DFT results

At the PBE+D3(BJ) level, an antimony atom occupying a tellurium lattice site (site 4 of 8) in ordered W0.5Mo0.5Te2 (Pm) (substitution level 1/16) (remark: doubtful: the k-mesh, or the interpolation on it, may be too coarse) shows a DOS within ~0.4 eV of E_F of 0.331 states/eV per atom.